DFT results

crystal & symmetry & method & remark & result \\
\hline
Ag2InAlO4 & R-3m & r2SCAN & - & calculated E$_{gap}$ 0.8 eV \\
Pt3RhO5 & Pm & r2SCAN & - & formation energy -0.6 eV/atom \\
rhombohedral NbO$_{4}$SeF & R3 & r²SCAN+rVV10 & - & total magnetic moment per atom 0.0 μ_B/atom \\
triclinic GaCuGeP$_{3}$ & P1 & r²SCAN+rVV10 & - & formation energy -0.2 eV/atom \\
tetragonal cadmium antimonide CdSb$_{2}$ & I4$_{1}$/amd & HSE06 with spin-orbit coupling & - & HSE06 band gap reduction due to spin-orbit coupling 0.00 eV; band gap calculated using HSE06 without spin–orbit coupling 0.00 eV \\
Y₂PtGeRu₂O₁₂ & P312 & HSE06 & - & calculated E$_{gap}$ 2.0 eV \\
monoclinic AgSnF$_{5}$·H$_{2}$O & Pc & r2SCAN & - & formation energy -1.9 eV/atom \\
triclinic RuPoBr$_{6}$ & P$\bar{1}$ & HSE06+D3 & the magnetic order is undecided & total magnetic moment per atom 0.0 μ_B/atom \\